Computed values

rhombohedral antimony tritelluride / r2SCAN+rVV10 / lattice thermal conductivity in r2SCAN with dispersion forces at 300 K in the best direction 2.0 W/(m K)
LiBeAs (P4/nmm) / r²SCAN / lattice thermal conductivity in r2SCAN with dispersion forces at 300 K in the best direction 9.97 W/(m K)
monoclinic GaSbS$_4$ (P2/m) / r2SCAN+rVV10 / lattice thermal conductivity in r2SCAN with dispersion forces at 300 K in the best direction 8.4 W/(m K)
trigonal PdNdBr (P-3m1) / r2SCAN+rVV10 / lattice thermal conductivity in r2SCAN with dispersion forces at 300 K in the best direction 1.9 W/(m K)